{"formula": "Lu3C2", "sg": "P-3m1", "xc": "r2SCAN+SOC", "N(E) within ~0.2 eV of EF [states/eV per atom]": 0.398}
{"formula": "YCoAl2", "sg": "Cmcm", "case": "on the lattice of YPdAl2", "xc": "DFT-HSE06", "N(E) within ~0.2 eV of EF [states/eV per atom]": 0.570}
{"formula": "Ti4Pd", "sg": "I4/mmm", "xc": "optB86b-vdW", "N(E) within ~0.2 eV of EF [states/eV per atom]": 1.391}
{"formula": "TiNi4Ge3", "sg": "Im-3m", "xc": "r2SCAN+rVV10", "N(E) within ~0.2 eV of EF [states/eV per atom]": 0.704}
{"formula": "Mo2SSe2Te", "sg": "P3m1", "xc": "DFT (LDA)", "N(E) within ~0.2 eV of EF [states/eV per atom]": 0.404}
{"formula": "GaSc3O", "sg": "Pm-3m", "case": "at the lattice parameters of Sc3AlO", "xc": "DFT-HSE06", "N(E) within ~0.2 eV of EF [states/eV per atom]": 0.471}
{"formula": "C2Si3", "sg": "C2/m", "xc": "DFT-HSE06", "N(E) within ~0.2 eV of EF [states/eV per atom]": 0.104}
{"formula": "MgHf2N", "sg": "Cmcm", "case": "at the lattice parameters of Hf2ZnN", "xc": "DFT-r2SCAN", "N(E) within ~0.2 eV of EF [states/eV per atom]": 0.353}
{"formula": "Cd2AgSc", "sg": "Fm-3m", "case": "(111)-plane biaxial strain: +0.8%", "xc": "DFT-PBEsol", "N(E) within ~0.2 eV of EF [states/eV per atom]": 0.440, "mean Fermi speed [10⁵ m/s]": 5.679, "elastic strain energy [meV per atom]": 1.400, "average in-plane stress (tensile positive) [GPa]": 1.460}
{"formula": "Rh2Cr", "sg": "P63/mmc", "case": "(11-20)-plane biaxial strain: +2%", "xc": "DFT-HSE06", "N(E) within ~0.2 eV of EF [states/eV per atom]": 0.565, "elastic strain energy [meV per atom]": 17.55, "average in-plane stress (tensile positive) [GPa]": 10.49}
{"formula": "TiZrGe", "sg": "P-62m", "xc": "WC", "N(E) within ~0.2 eV of EF [states/eV per atom]": 0.655}
{"formula": "Al2CuTi", "sg": "P4mm", "xc": "OFR2", "N(E) within ~0.2 eV of EF [states/eV per atom]": 0.653, "mean Fermi speed [10⁵ m/s]": 3.876}
{"formula": "NiCo5", "sg": "P4/mmm", "case": "at the lattice parameters of Rh5Ni", "xc": "PBEsol+SOC", "N(E) within ~0.2 eV of EF [states/eV per atom]": 1.407, "largest local magnetic moment (spin contribution) [μ_B]": 1.838, "maximum absolute local orbital moment [μ_B]": 0.109}
{"formula": "Ti2N (dititanium nitride)", "sg": "P63/mmc", "xc": "DFT (LDA)", "N(E) within ~0.2 eV of EF [states/eV per atom]": 1.097}
{"formula": "AlLi2CaS4", "sg": "I-42m", "xc": "HSEsol+SOC", "N(E) within ~0.2 eV of EF [states/eV per atom]": 0.644}
{"formula": "ordered Hf0.5Zr0.5SSe", "sg": "C2/m", "case": "at the lattice parameters of HfVS2Se2", "xc": "DFT-r2SCAN", "N(E) within ~0.2 eV of EF [states/eV per atom]": 0.039}